Calculated properties

| Compound | System | Method | Remark | E − ⟨E⟩ over O sites at q = +1 [eV] |
|---|---|---|---|---|
| H_i in a-In-Al-Zn-O (In:Al:Zn = 3:1:2) | O–(2 In, 1 Al) sites, mean value | r2SCAN | a learned potential made the glass; not checked against measurements | 0.14 |
| interstitial H in amorphous In-Ga-Mg oxide (In:Ga:Mg = 1:1:1) | mean over O sites bonded to 1 In + 3 Mg | r2SCAN | a learned potential made the glass; not checked against measurements | -0.23 |
| interstitial H in amorphous Sn-Zn oxide (Sn:Zn = 1:1) | mean over O sites bonded to 1 Sn + 2 Zn | r2SCAN | a learned potential made the glass; not checked against measurements | -0.38 |